Calculated properties

When a surface N atom (bonded to 2 H and Si, and to Hf of the adsorbate; 0.1 Å above the adsorbate-free surface's top heavy atom; one of 3 alike) beside the adsorbed product of the step Hf-N-H* + Ti(NMe2)4 → Hf-N-Ti(NMe2)3* + HNMe2 (earlier: HfCl4 binds at N-H and loses Cl as HCl, then NH3 replaces the grafted group's Cl with NH2, releasing HCl (three times)) on (0001) surface of β-Si3N4 with NH2 and NH coverages of 6.0 and 6.0 nm⁻² (θ = 0.67 nm⁻²) is calculated with r²SCAN+rVV10 (remark: the product may have lower forms), the length of the N–H bond is 1.01 Å, the length of the N–Si bond is 1.74 Å and the nitrogen–hafnium bond distance to the adsorbate is 2.64 Å.